First-principles data

| crystal | symmetry | method | remark | formation energy per atom [eV per atom] |
|---|---|---|---|---|
| Al3Ti6CN2 | Cm | DFT-r2SCAN | - | -1.13 |
| Fe2Mn2Al | R-3m | r2SCAN+rVV10 | - | -0.09 |
| NbMn4Cd | F-43m | DFT-HSE06 | - | 0.19 |
| AlGaScN3 | P-3m1 | DFT (LDA) | doubtful: it includes the strain energy of another functional's geometry | -1.42 |
| CdLi2GeS3Se | Cm | optPBE-vdW | - | -0.94 |
| NbSi2C3 | Imm2 | BEEF-vdW | - | 0.07 |
| CaMgSe2 | R-3m | RPA@r2SCAN | - | -1.89 |
| HfMgO3 | C2/m | DFT-PBEsol | - | -3.04 |
| Al7Cu | Pmmm | DFT-HSE06 | - | -0.02 |
| W3TiV2C6 | P3m1 | vdW-DF-C09 | doubtful: it includes the strain energy of another functional's geometry | -0.30 |
| MgNa2SbH | P4/mmm | DFT-HSE06 | doubtful: it includes the strain energy of another functional's geometry | -0.34 |
| Al2GaInSb3As | Cm | DFT-r2SCAN | - | -0.02 |